DFT results

## ordered GaP0.375As0.625 (R3m), neutral As monovacancy (site 1 of 5), 48-atom supercell, referenced to the pure elements
r2SCAN meta-GGA results
remark: doubtful
formation energy E_f: 3.70 eV

## ZrRh6Ge4 (P-6m2), neutral Rh monovacancy (5-fold site), 33-atom supercell, referenced to the pure elements
TPSS results
remark: doubtful: it includes the strain energy of another functional's geometry
formation energy E_f: 1.61 eV

## Rb2Co2NiS4 (Fmmm), neutral Co monovacancy, 36-atom supercell, referenced to the pure elements
r2SCAN meta-GGA results
formation energy E_f: 1.19 eV

## TaNi (P4/mmm), neutral C interstitial defect, 32-atom host supercell, Ni-rich regime
HSE06 hybrid DFT results
remark: doubtful: it includes the strain energy of another functional's geometry
formation energy E_f: -0.05 eV

## Ca5P3H (P63/mcm), neutral Ca monovacancy (14-fold site), 36-atom supercell, referenced to the pure elements
PET-OMat-S (machine-learned potential) results
formation energy E_f: 2.84 eV

## Na2MgAlF7 (Imma), neutral F monovacancy (next to 1 Al and 1 Mg), 44-atom supercell, referenced to the pure elements
DFT (PBEsol) results
formation energy E_f: 6.59 eV

## Ir2AuZn4 (Cmmm), neutral Ir monovacancy, 28-atom supercell, referenced to the pure elements
r2SCAN+D3(BJ)-ATM+SOC results
formation energy E_f: 1.21 eV

## Zr5Pb3Se (P63/mcm), neutral Zr on the Pb site, 36-atom supercell, referenced to the pure elements
r2SCAN+SOC results
remark: doubtful: it includes the strain energy of another functional's geometry
formation energy E_f: 1.75 eV

## ScTiNi4Ga2 (P-6m2), neutral Ni monovacancy (next to 3 Ga, 4 Ni, 3 Sc and 1 Ti), 32-atom supercell, referenced to the pure elements
SCAN+rVV10 results
remark: doubtful: it includes the strain energy of another functional's geometry
formation energy E_f: 1.36 eV

## YPd2Zn4 (P42/mnm), neutral Pd monovacancy, 28-atom supercell, referenced to the pure elements
r2SCAN meta-GGA results
formation energy E_f: 1.77 eV

## Hf4Zr2C3N3 (Pmm2), neutral N monovacancy (site 2 of 3), 24-atom supercell, referenced to the pure elements
HSE06 hybrid DFT results
remark: doubtful: it includes the strain energy of another functional's geometry
formation energy E_f: 3.29 eV

## CaNbSi2O7 (C2), neutral O monovacancy (site 1 of 4), 33-atom supercell, referenced to the pure elements
HSE06 hybrid DFT results
remark: doubtful: it includes the strain energy of another functional's geometry
formation energy E_f: 5.93 eV

## Y2SSe2 (Cmcm), neutral S monovacancy, 30-atom supercell, referenced to the pure elements
r2SCAN+D3(BJ) results
formation energy E_f: 4.92 eV

## AgIn2Sn2 (I4mm), neutral In on the Ag site, 25-atom supercell, referenced to the pure elements
PET-OMat-S (machine-learned potential) results
formation energy E_f: 0.06 eV

## BeCu2I4 (I-42m), neutral interstitial Be, 35-atom supercell, referenced to the pure elements
PET-OMat-S+D3(BJ) (machine-learned potential) results
formation energy E_f: 2.00 eV

## Hg2Zn5Te7 (R3m), neutral Te monovacancy (site 1 of 7), 42-atom supercell, referenced to the pure elements
DFT (PBEsol) results
formation energy E_f: 1.96 eV

## W2N (P63/mmc), neutral Xe interstitial, 24-atom cell, W-rich
r2SCAN meta-GGA results
remark: doubtful
formation energy E_f: 18.20 eV

## Hf5IrGa2 (Fmmm), neutral Ir monovacancy, 32-atom supercell, referenced to the pure elements
r2SCAN+SOC results
remark: doubtful: it includes the strain energy of another functional's geometry
formation energy E_f: 4.32 eV

## Ti3Mo2Si3 (Amm2), neutral Ti monovacancy (8-fold site), 32-atom supercell, referenced to the pure elements
N12 results
remark: doubtful: it includes the strain energy of another functional's geometry
formation energy E_f: 3.15 eV

## HfZrCS (P-6m2), neutral S monovacancy (next to 6 Zr), 32-atom supercell, referenced to the pure elements
r2SCAN meta-GGA results
formation energy E_f: 4.53 eV

## Mg3Zn4S2Se5 (R3m), neutral Zn monovacancy (site 1 of 4), 42-atom supercell, referenced to the pure elements
PET-OMat-S (machine-learned potential) results
formation energy E_f: 3.13 eV

## TaMnPt2 (P4/mmm), neutral Mn monovacancy, 32-atom supercell, referenced to the pure elements
DFT (PBEsol) results
formation energy E_f: 1.81 eV

## Hf2Rh (Fd-3m), neutral Rh vacancy, 24-atom cell, Rh-rich
HSE06 hybrid DFT results
remark: doubtful: it includes the strain energy of another functional's geometry
formation energy E_f: 3.64 eV

## ordered InAs0.4Sb0.6 (C2/m), neutral Sb on the In site (site 1 of 3), 30-atom supercell, referenced to the pure elements
PET-OMat-S (machine-learned potential) results
formation energy E_f: 0.12 eV